First-principles data

r2SCAN predicts that orthorhombic Al<sub>6</sub>Tc in Cmcm, orthorhombic has an enthalpy of formation of -0.3 eV atom⁻¹.
r2SCAN predicts that tetragonal Pt<sub>2</sub>PdRu in P4/mmm, tetragonal has a volume-normalised absorption cross-section of a small spherical particle in water over 400–700 nm of 8.6 μm²/μm³ and a volume-normalised absorption cross-section of a small spherical particle in water over 700–1350 nm of 1.7 μm²/μm³.
r2SCAN predicts that CaPd2AsP in I4mm has a n(P 3p) per atom summed over filled states of 3.8 and a band center ε_3p − E<sub>F</sub> of occupied P states of -4.57 eV.
r²SCAN+rVV10 gives RbCe2CuTe4 in Cmcm an enthalpy of formation of -1.4 eV atom⁻¹.
r2SCAN gives monoclinic Cd<sub>2</sub>Fr<sub>2</sub>O<sub>3</sub> in C2/m, monoclinic an atomic volume of 23 Å³ per atom.
r²SCAN+U predicts that ZnFeCrO4 in Imma has a net spin moment of 0.3 Bohr magnetons per atom.
HSE06 gives trigonal V<sub>2</sub>ScRb<sub>3</sub>O<sub>8</sub> in P-3m1, trigonal a calculated minimum direct energy gap of 4.83 eV and a bandgap calculated with spin–orbit coupling (SOC) of 4.71 eV.
r2SCAN gives monoclinic Ga<sub>2</sub>Pd<sub>8</sub>Te in C2/m, monoclinic a reflectance at 450 nm of 49 %, a reflectance at 550 nm of 54 %, a reflectance at 633 nm of 56 % and a reflectance at 650 nm of 56 %.
r2SCAN gives monoclinic NbTaSnO<sub>6</sub> in Cm, monoclinic an enthalpy of formation of -2.6 eV atom⁻¹.
r2SCAN gives monoclinic Zr<sub>2</sub>Sc<sub>2</sub>N<sub>3</sub> in C2/m, monoclinic a scandium electric field gradient (V<sub>zz</sub>) of 0.74 ×10²¹ V/m², an asymmetry parameter of the electric field gradient at Sc of 0.78, a modulus of the scandium nuclear quadrupole coupling e²Qq/h of 3.95 MHz, a frequency of the uppermost Sc NQR line of 0.791 MHz, a zirconium electric field gradient (V<sub>zz</sub>) of -6.37 ×10²¹ V/m² and an asymmetry parameter of the electric field gradient at Zr of 0.01.
r²SCAN+rVV10 gives Sr2Pd3Bi2 in C2/m an atomic volume of 24 Å³ per atom.
r2SCAN predicts that ScNiRu2Ga4 in R-3m has an intraband plasma frequency of 3.23 eV, a √⟨v_F²⟩ of 4.67 ×10⁵ m/s, a λ × ρ<sub>0</sub> of 25.4 ×10⁻¹⁶ Ω m², a minimum unscreened plasma frequency of 2.42 eV, a largest intraband plasma frequency of 3.57 eV and a product of bulk resistivity and mean free path (ρ<sub>0λ</sub>) along the optimal axis of 21.1 ×10⁻¹⁶ Ω m².